r2SCAN+D3(BJ)-ATM gives A15 Mo3Sn (Pm-3n) an average DOS within approximately ±0.4 eV of the Fermi level of 0.548 states/eV per atom.

r2SCAN predicts that a neutral Si vacancy in alpha-cristobalite SiO2 (P41212) (24-atom cell) has a calculated largest gap near E_F of 3.824 eV and a calculated HOMO-LUMO gap of 1.198 eV. In the lab, undoped SiO2 (amorphous, fused silica) shows a band gap of 9.0 eV (298 K).

r2SCAN predicts that a neutral Ga-on-As antisite (site 3 of 5) in Ga7As5Sb2 (P1) (28-atom cell, from the pure elements) (remark: doubtful) has a formation energy E_f of 1.8 eV.

AM05 predicts that a neutral Al interstitial in MnAl5 (P21/m) (36-atom cell) has an average DOS within approximately ±0.4 eV of the Fermi level of 0.504 states/eV per atom.